* rhombohedral RbBrO3 (rubidium bromate) in #160: DFT-r2SCAN (remark: without LO-TO splitting) highest zone-center phonon 801 cm-1
* orthorhombic In2TeO6 (indium tellurate) in #58: DFT-r2SCAN rms displacement at 298 K (In, a) 0.075 Å, rms displacement at 298 K (In, b) 0.062 Å, rms displacement at 298 K (In, c) 0.066 Å, rms displacement at 298 K (Te, a) 0.072 Å, rms displacement at 298 K (Te, b) 0.054 Å, rms displacement at 298 K (Te, c) 0.058 Å
* monoclinic SnGe3S4 in #6: r2SCAN+rVV10 and r2SCAN elastic constant (C44) 25.7 GPa, elastic constant (C55) 22.1 GPa, elastic constant (C66) 40.8 GPa, elastic constant (C15) -0.9 GPa, elastic constant (C25) 1.2 GPa, elastic constant (C35) 1.0 GPa
* monoclinic CaAsP in #5: DFT-r2SCAN refractive indices for light polarised (at θ = 56° from z and φ = 0° from x) 3.030, refractive indices for light polarised (at θ = 34° from z and φ = 180° from x) 3.565, refractive indices for light polarised (along b) 3.718
* cubic Pd2Sc2O7 in #227, hole transport: r2SCAN+SOC Seebeck coefficient at 300 K (doping 1e+18 per cm³) 740 μV/K, Seebeck coefficient at 300 K (doping 1e+19 per cm³) 542 μV/K, Seebeck coefficient at 300 K (doping 1e+20 per cm³) 345 μV/K, Seebeck coefficient at 300 K (doping 1e+21 per cm³) 157 μV/K
* orthorhombic BaCaSn in #62, hole transport: HSE06+SOC Seebeck coefficient at 300 K (doping 1e+18 per cm³) 537 μV/K, Seebeck coefficient at 300 K (doping 1e+19 per cm³) 341 μV/K, Seebeck coefficient at 300 K (doping 1e+20 per cm³) 156 μV/K, Seebeck coefficient at 300 K (doping 1e+21 per cm³) 42 μV/K
* orthorhombic BaLaAgSeS2 in #63, conduction-band electrons: r2SCAN+SOC Seebeck coefficient at 600 K (doping 1e+18 per cm³) -584 μV/K, Seebeck coefficient at 600 K (doping 1e+19 per cm³) -386 μV/K, Seebeck coefficient at 600 K (doping 1e+20 per cm³) -196 μV/K, Seebeck coefficient at 600 K (doping 1e+21 per cm³) -56 μV/K
* monoclinic BaPd(SO4)2 in #12: DFT-r2SCAN rms displacement at 298 K (Ba, a) 0.143 Å, rms displacement at 298 K (Ba, b) 0.110 Å, rms displacement at 298 K (Ba, c) 0.116 Å, rms displacement at 298 K (Pd, a) 0.128 Å, rms displacement at 298 K (Pd, b) 0.079 Å, rms displacement at 298 K (Pd, c) 0.109 Å
* L12-ordered Mn3Ir: DFT-r2SCAN magnetisation 0.78 T, spin polarisation at Fermi level -37 %
* LaAl(PO4)2 in P-3: DFT-r2SCAN rms displacement along one axis at 298 K (La) 0.094 Å, rms displacement along one axis at 298 K (Al) 0.064 Å, rms displacement along one axis at 298 K (P) 0.062 Å, rms displacement along one axis at 298 K (O) 0.089 Å
* antiperovskite lithium oxybromide, conduction-band electrons: r2SCAN+SOC highest power factor over relaxation time (300 K) 11 ×10¹⁰ W/(m K² s), highest power factor over relaxation time (600 K) 33 ×10¹⁰ W/(m K² s), highest power factor over relaxation time (900 K) 66 ×10¹⁰ W/(m K² s)
* tetragonal Zr4CuP in #124: DFT-r2SCAN highest mode slope 4.1 cm-1/GPa, highest mode Gruneisen parameter 1.63, least Gruneisen parameter of modes from 50 cm-1 0.2, bulk modulus 126 GPa